Simulation summary

## PbVO2Se (space group P4/mmm)
DFT (PBEsol) results
formation energy: -1.24 eV atom⁻¹

## scandium gallium arsenide ScGaAs2 (space group No. 156)
DFT (PBEsol) results
formation energy: -0.52 eV atom⁻¹